Simulation summary

At the DFT-PBEsol level, an isolated Mo atom on Pt(111) precovered with 1/4 monolayer of Cl (remark: the clean slab's structure differs between functionals; the added element's arrangement is assumed) shows a distance to the nearest Cl atom (at the easiest hop's saddle) of 2.23 Å, a height above the clean surface's outermost atom (at the easiest hop's saddle) of 0.02 Å, a Bader charge (at the easiest hop's saddle) of 1.48 e and a magnitude of its Hirshfeld spin moment (at the easiest hop's saddle) of 0.00 μB.